Calculations on AlMgDy [P$\bar{6}$2m] with r2SCAN yield a TDDFT absorption depth at 30.4 nm of 23.4 nm, a TDDFT absorption depth at 58.4 nm of 395.5 nm, a 30.4 nm reflectivity calculated with time-dependent DFT of 0.77 %, a 58.4 nm reflectivity calculated with time-dependent DFT of 0.30 % and a ratio of the absorption depth at 30.4 nm to that at 58.4 nm of 0.059.
Calculations on MnSi$_{2}$ [P4/mmm] with r2SCAN yield a TDDFT absorption depth at 30.4 nm of 59.0 nm, a TDDFT absorption depth at 58.4 nm of 15.9 nm, a 30.4 nm reflectivity calculated with time-dependent DFT of 0.37 % and a 58.4 nm reflectivity calculated with time-dependent DFT of 25.5 %.
With r2SCAN, we obtain for Cr$_{2}$SiO$_{4}$ [Fddd] a TDDFT absorption depth at 30.4 nm of 20.4 nm, a TDDFT absorption depth at 58.4 nm of 6.5 nm, a 30.4 nm reflectivity calculated with time-dependent DFT of 0.58 % and a 58.4 nm reflectivity calculated with time-dependent DFT of 13.2 %.
With r2SCAN, we obtain for Ce$_{2}$Cs$_{2}$Te$_{5}$ [Cmce] a TDDFT absorption depth at 30.4 nm of 64.2 nm, a TDDFT absorption depth at 58.4 nm of 18.8 nm, a 30.4 nm reflectivity calculated with time-dependent DFT of 0.20 % and a 58.4 nm reflectivity calculated with time-dependent DFT of 3.2 %.
Calculations on OsCoS$_{4}$ [P2$_{1}$/c] with r2SCAN yield a TDDFT absorption depth at 30.4 nm of 41.7 nm, a TDDFT absorption depth at 58.4 nm of 6.9 nm, a 30.4 nm reflectivity calculated with time-dependent DFT of 0.71 % and a 58.4 nm reflectivity calculated with time-dependent DFT of 33.2 %.
With r2SCAN, we obtain for Sc6MgIr5 [Immm] a TDDFT absorption depth at 30.4 nm of 7.9 nm, a TDDFT absorption depth at 58.4 nm of 11.0 nm, a 30.4 nm reflectivity calculated with time-dependent DFT of 3.59 %, a 58.4 nm reflectivity calculated with time-dependent DFT of 7.6 % and a ratio of the absorption depth at 30.4 nm to that at 58.4 nm of 0.72.
Calculations on Al$_{2}$EuS$_{4}$ [Cccm] with r2SCAN yield a TDDFT absorption depth at 30.4 nm of 79.6 nm, a TDDFT absorption depth at 58.4 nm of 20.7 nm, a 30.4 nm reflectivity calculated with time-dependent DFT of 0.35 % and a 58.4 nm reflectivity calculated with time-dependent DFT of 5.5 %.
With r2SCAN, we obtain for RuLi$_{3}$O$_{4}$ [P2/c] a TDDFT absorption depth at 30.4 nm of 18.5 nm, a TDDFT absorption depth at 58.4 nm of 6.2 nm, a 30.4 nm reflectivity calculated with time-dependent DFT of 0.98 % and a 58.4 nm reflectivity calculated with time-dependent DFT of 17.6 %.
Calculations on WYB$_{4}$ [Pbam] with r2SCAN yield a TDDFT absorption depth at 30.4 nm of 19.1 nm, a TDDFT absorption depth at 58.4 nm of 10.7 nm, a 30.4 nm reflectivity calculated with time-dependent DFT of 1.32 % and a 58.4 nm reflectivity calculated with time-dependent DFT of 18.91 %.
With r2SCAN, we obtain for Ir$_{2}$CaSi$_{2}$ [I4/mmm] a TDDFT absorption depth at 30.4 nm of 17.8 nm, a TDDFT absorption depth at 58.4 nm of 12.5 nm, a 30.4 nm reflectivity calculated with time-dependent DFT of 1.87 % and a 58.4 nm reflectivity calculated with time-dependent DFT of 11.3 %.
With r2SCAN, we obtain for DyIr₂Si₂ [P4/nmm, No. 129] a TDDFT absorption depth at 30.4 nm of 14.3 nm, a TDDFT absorption depth at 58.4 nm of 11.6 nm, a 30.4 nm reflectivity calculated with time-dependent DFT of 2.12 % and a 58.4 nm reflectivity calculated with time-dependent DFT of 14.5 %.
With r2SCAN, we obtain for Ir$_{3}$PuB$_{2}$ [P6/mmm] a TDDFT absorption depth at 30.4 nm of 13.2 nm, a TDDFT absorption depth at 58.4 nm of 5.5 nm, a 30.4 nm reflectivity calculated with time-dependent DFT of 2.47 % and a 58.4 nm reflectivity calculated with time-dependent DFT of 18.7 %.
With r2SCAN, we obtain for ScLiS$_{2}$ [R$\bar{3}$m] a TDDFT absorption depth at 30.4 nm of 21.1 nm, a TDDFT absorption depth at 58.4 nm of 16.9 nm, a 30.4 nm reflectivity calculated with time-dependent DFT of 0.50 % and a 58.4 nm reflectivity calculated with time-dependent DFT of 10.9 %.
With r2SCAN, we obtain for AlFe$_{4}$ [I4/m] a TDDFT absorption depth at 30.4 nm of 25.0 nm, a TDDFT absorption depth at 58.4 nm of 11.0 nm, a 30.4 nm reflectivity calculated with time-dependent DFT of 0.47 % and a 58.4 nm reflectivity calculated with time-dependent DFT of 9.4 %.
With r2SCAN, we obtain for ZnCdSi$_{2}$P$_{4}$ [I$\bar{4}$] a TDDFT absorption depth at 30.4 nm of 48.7 nm, a TDDFT absorption depth at 58.4 nm of 27.3 nm, a 30.4 nm reflectivity calculated with time-dependent DFT of 0.18 % and a 58.4 nm reflectivity calculated with time-dependent DFT of 5.9 %.
With r2SCAN, we obtain for IrMoO6 [P21/c] a TDDFT absorption depth at 30.4 nm of 15.9 nm, a TDDFT absorption depth at 58.4 nm of 8.5 nm, a 30.4 nm reflectivity calculated with time-dependent DFT of 0.74 % and a 58.4 nm reflectivity calculated with time-dependent DFT of 7.1 %.
Calculations on V3S4 [C2/m] with r2SCAN yield a TDDFT absorption depth at 30.4 nm of 53.4 nm, a TDDFT absorption depth at 58.4 nm of 9.1 nm, a 30.4 nm reflectivity calculated with time-dependent DFT of 0.13 % and a 58.4 nm reflectivity calculated with time-dependent DFT of 27.7 %.
With r2SCAN, we obtain for ordered ZrSn$_{0.5}$Si$_{1.5}$ [C222$_{1}$] a TDDFT absorption depth at 30.4 nm of 14.8 nm, a TDDFT absorption depth at 58.4 nm of 81.5 nm, a 30.4 nm reflectivity calculated with time-dependent DFT of 1.12 % and a 58.4 nm reflectivity calculated with time-dependent DFT of 4.3 %.
Calculations on Na$_{4}$SiO$_{4}$ [P$\bar{1}$] with r2SCAN yield a TDDFT absorption depth at 30.4 nm of 23.9 nm, a TDDFT absorption depth at 58.4 nm of 13.4 nm, a 30.4 nm reflectivity calculated with time-dependent DFT of 0.29 % and a 58.4 nm reflectivity calculated with time-dependent DFT of 3.52 %.
Calculations on ordered Ga$_{0.75}$Al$_{0.25}$P [P$\bar{4}$3m] with r2SCAN yield a TDDFT absorption depth at 30.4 nm of 98.3 nm, a TDDFT absorption depth at 58.4 nm of 37.7 nm, a 30.4 nm reflectivity calculated with time-dependent DFT of 0.13 % and a 58.4 nm reflectivity calculated with time-dependent DFT of 5.5 %.
With r2SCAN, we obtain for Heusler MnCo$_{2}$Si a TDDFT absorption depth at 30.4 nm of 16.5 nm, a TDDFT absorption depth at 58.4 nm of 7.7 nm, a 30.4 nm reflectivity calculated with time-dependent DFT of 0.97 % and a 58.4 nm reflectivity calculated with time-dependent DFT of 21.3 %.
With r2SCAN, we obtain for Ti6BN3 [P21/m] a TDDFT absorption depth at 30.4 nm of 8.4 nm, a TDDFT absorption depth at 58.4 nm of 9.4 nm, a 30.4 nm reflectivity calculated with time-dependent DFT of 2.14 % and a 58.4 nm reflectivity calculated with time-dependent DFT of 12.8 %.
Calculations on MnC6H2O4N2·2H2O [P-1] with r2SCAN yield a TDDFT absorption depth at 30.4 nm of 22.3 nm, a TDDFT absorption depth at 58.4 nm of 9.6 nm, a 30.4 nm reflectivity calculated with time-dependent DFT of 0.74 % and a 58.4 nm reflectivity calculated with time-dependent DFT of 6.68 %.
Calculations on RuEuB$_{4}$ [Pbam] with r2SCAN yield a TDDFT absorption depth at 30.4 nm of 22.1 nm, a TDDFT absorption depth at 58.4 nm of 8.8 nm, a 30.4 nm reflectivity calculated with time-dependent DFT of 1.76 % and a 58.4 nm reflectivity calculated with time-dependent DFT of 13.3 %.
With r2SCAN, we obtain for V$_{4}$Sr$_{4}$O$_{11}$ [Pm] a TDDFT absorption depth at 30.4 nm of 16.2 nm, a TDDFT absorption depth at 58.4 nm of 8.5 nm, a 30.4 nm reflectivity calculated with time-dependent DFT of 1.15 % and a 58.4 nm reflectivity calculated with time-dependent DFT of 6.6 %.